{"compound": "Sc4Co2Au", "space_group": "R-3m", "system": "(0001)-oriented surface, 7.1 Å film", "method": "r2SCAN+rVV10", "E_vac − EF [eV]": 2.78}
{"compound": "Ca2Pt3NiSi4", "space_group": "P-4m2", "method": "DFT-r2SCAN", "DOS within ~0.4 eV of EF [states/eV per atom]": 0.447}
{"compound": "Sc2CoRh3Sn2", "space_group": "Fmmm", "method": "DFT-r2SCAN", "bulk modulus B [GPa]": 163}
{"compound": "BaCuAuP4", "space_group": "Fdd2", "method": "DFT-r2SCAN", "atomic volume [Å^3/atom]": 22.1}